DFT results

| compound | symmetry | functional | remark | energy of mixing from AgAlO2 and AgGaO2 in the R-3m structure [meV/atom] |
|---|---|---|---|---|
| Ag3AlGa2O6 | C2/m | HSE06 | doubtful: it includes the strain energy of another functional's geometry | 4.367 |